| Crystal | Space group | Method | Bulk modulus [GPa] |
|---|---|---|---|
| orthorhombic LuCuO3 | No. 62 | r²SCAN+U | 196 |
| triclinic KFe2Ge4O11(OH) | No. 2 | r²SCAN+U | 127 |
| rhombohedral Ni4Sb3Te2 | No. 166 | r2SCAN meta-GGA | 44 |
| LaPdBi | P63mc | r2SCAN meta-GGA | 74 |
| cubic Mn3AlB | No. 221 | r2SCAN meta-GGA | 97 |
| Cu2ZnO3 | F222 | r²SCAN+U | 149 |
| orthorhombic NbFeSi | No. 62 | DFT (PBEsol) | 236 |
| rhombohedral ZnGeSb2 | No. 160 | r²SCAN+rVV10 | 53 |